Calculated properties

* Ba2KSbO5 (Immm): DFT-r2SCAN (remark: without LO-TO splitting) highest zone-center phonon frequency 618 cm⁻¹
* HfTiSi (Ima2): DFT-r2SCAN electron-phonon coupling constant λ 0.248, electrons' mean free path at 300 K 9.221 nm
* CaF2 (Fm-3m): DFT-r2SCAN formation energy -4.2 eV per atom [lab value: formation enthalpy -1215 kJ/mol, or -4.1962 eV/atom (fluorite, 298.15 K)]
* Eu4SeTe3 (R-3m): DFT-PBEsol (remark: without LO-TO splitting) highest zone-center phonon frequency 139 cm⁻¹
* Be3ZnS2Se2 (R3m): DFT-r2SCAN hole mass (harmonic mean over directions) 0.457 m_e
* AuPtCa2P2 (P-6m2), (001) in-plane biaxial strain of +4.5%: HISS+SOC calculated band gap 0.0 eV
* MgLa2SnO6 (R-3), +2.4% uniaxial strain along [0001]: optPBE-vdW volume 13 Å³ per atom
* HfZnS2O (Cc): DFT-HSE06 transverse speed of sound in a polycrystal 2.881 km/s, elastic Debye temperature 369.2 K
* PdRbCsH4 (Pmmm): DFT-PBEsol static dielectric constant 7
* Al2Ga2In2SbAs5 (P1): MACE-MPA-0 (machine-learned potential) formation energy -0.3 eV per atom
* cotunnite (plumbous chloride), P = 2 GPa: DFT-r2SCAN longest distance from Pb to its first shell of neighbours 3.033 Å, change in volume -5.699 %
* AlHg2CuSe4 (I-42m): r2SCANh volume 25 Å³ per atom
* AlZnMg (F-43m): GAM elastic constant C44 28.58 GPa, Drude plasma energy (mean over directions) 7.335 eV, resistivity times mean free path, ρλ (mean over directions) 10.44 10⁻¹⁶ Ω m², Poisson's ratio (Hill average) 0.317, longitudinal speed of sound in a polycrystal 5.138 km/s, transverse speed of sound in a polycrystal 2.659 km/s
* YInAl2N4 (I-4): PET-OMAD-S (machine-learned potential) volume 13 Å³ per atom
* HgBeGeTe4 (I-4): DFT-HSE06 lowest optical phonon at the zone centre (negative if imaginary) 46.13 cm⁻¹
* Ta2Zr3HfN6 (C2): DFT-PBEsol formation energy -1.6 eV per atom
* In5As4Sb (R3m): GFN1-xTB (tight binding) (remark: without LO-TO splitting) highest zone-center phonon frequency 232 cm⁻¹
* Ca2NI (P63/mmc): HISS calculated smallest direct gap 4.008 eV
* Cu3Sr2O5 (Cmmm): BEEF-vdW formation energy -1.5 eV per atom
* Ag2SiS3 (C2/c): HISS calculated smallest direct gap 2.702 eV
* wurtzite zinc monoselenide (P63mc), (11-20) in-plane biaxial strain of -1%: DD-RSH-CAM calculated band gap 2.9 eV [lab value: unstrained ZnSe (wurtzite, P63mc): band gap 2.83 eV]
* Cd3CoO4 (Pmmm): DFT-r2SCAN (remark: doubtful: the run may have ended in a false, metastable or unconverged electronic or spin state) calculated band gap 0.0 eV
* GaZnTiIn (Pmmm): mBEEF calculated band gap 0.0 eV
* FeSr2O2F2 (I4/mmm): DFT-r2SCAN (remark: without LO-TO splitting) highest zone-center phonon frequency 480 cm⁻¹
* MoVS2Se2 (P3m1), at 3 GPa: optB86b-vdW net magnetic moment 0.1 μB per atom
* ZnTiB (P-3m1): DFT-r2SCAN resistivity from phonons at 300 K (in the basal plane) 28.58 μΩ cm, resistivity from phonons at 300 K (along c) 98.44 μΩ cm, electron-phonon coupling constant λ 0.607, electrons' mean free path at 300 K 6.269 nm
* Ga2InN3 (Imm2), +2% biaxial strain parallel to (100), zero out-of-plane strain: DD-PBE0 calculated smallest direct gap 1.163 eV
* Rh4ZrMg3 (R-3m): DFT-PBEsol density of states within about 0.2 eV of the Fermi level 0.416 states/eV per atom, shear modulus (Hill average) 65.82 GPa, Young's modulus (Hill average) 171.2 GPa, elastic constant C11 235.3 GPa, elastic constant C12 104.1 GPa, elastic constant C13 89.39 GPa
* InAl4SbAs4 (R3m): DFT-PBEsol transverse speed of sound in a polycrystal 2.818 km/s, elastic Debye temperature 319.1 K
* InAl2BAs4 (R3m): MACE-MPA-0 (machine-learned potential) elastic constant C44 23.09 GPa, Poisson's ratio (Hill average) 0.333, Vickers hardness (empirical estimate) 4.063 GPa, longitudinal speed of sound in a polycrystal 4.948 km/s, transverse speed of sound in a polycrystal 2.479 km/s, elastic Debye temperature 292.3 K
* Ni2MgP2 (I4/mmm): DFT-r2SCAN density 5.163 g/cm³, mean distance to the nearest neighbour 2.345 Å, lattice constant a 3.813 Å, lattice constant c 9.011 Å, mean distance from the Mg site to its 16 nearest neighbours 2.929 Å
* AlRuY (P-6m2): DFT-r2SCAN density of states within about 0.2 eV of the Fermi level 0.593 states/eV per atom, mean Fermi velocity 5.059 10⁵ m/s, Drude plasma energy (mean over directions) 4.946 eV, Drude plasma energy (in the basal plane) 5.663 eV, Drude plasma energy (along c) 3.042 eV, resistivity times mean free path, ρλ (mean over directions) 11.49 10⁻¹⁶ Ω m²